DFT results

Crystal, Space group, Functional, Computed smallest direct gap [eV]
PbSbO2F, P21/m, hybrid DFT (HSE06), 3.877
Al2 In1 P3, I4̄m2, hybrid DFT (HSE06), 2.571